Simulation summary

r2SCAN gives Mn occupying an Al site at the coincidence-site-lattice Σ9 (221)[11̄0] symmetric tilt boundary in CsCl-type RuAl (solute swapped for an Al atom 2.6 Å from the plane of the boundary, one per 0.80 nm² of boundary area) (remark: not checked against measurements) a segregation energy from a substitutional site in bulk RuAl (negative if bound) of 0.08 eV.

r2SCAN predicts that Co_Al substitutional defect at the coincidence-site interface of RuAl(110) and TiN(111) with N termination of TiN (1 solute per 1.64 nm², 13:21 surface unit cell match, twist angle 11.3°, TiN strain 1.7% and -1.2%) (remark: not checked against measurements; an idealized interface, with no sites tried inside the TiN) has a segregation energy from a substitutional site in bulk RuAl (negative if bound) (most stable site) of -0.05 eV.

PBEsol gives Ni in place of Ru at the metastable CSL interface of RuAl (110) and O-terminated α-quartz-structured SiO₂ (0001) (1 solute per 1.26 nm², 10:6 surface unit cell match, twist angle 0°, SiO₂ strain 1.1% and -1%) (remark: not checked against measurements; an idealized interface, with no sites tried inside the SiO2; the partner has distorted; the clean interface may be only metastable; the interface was relaxed in a higher electronic state; the solute relaxes over 1 Å off that site) a segregation energy from a substitutional site in bulk RuAl (negative if bound) (most stable site) of -0.38 eV.